{"formula": "PrP5O14", "sg": "P21/c", "xc": "DFT (r2SCAN)", "remark": "4f levels left out", "calculated band gap [eV]": 6.33}
{"formula": "CaMgTe2", "sg": "R-3m, rhombohedral", "xc": "hybrid DFT (HSE06)", "calculated band gap [eV]": 2.38}
{"formula": "SrMoN3", "sg": "P1, triclinic", "xc": "hybrid DFT (HSE06)", "calculated band gap [eV]": 1.42}
{"formula": "LaRh2In5", "sg": "Immm, orthorhombic", "xc": "DFT (r2SCAN)", "calculated band gap [eV]": 0.00}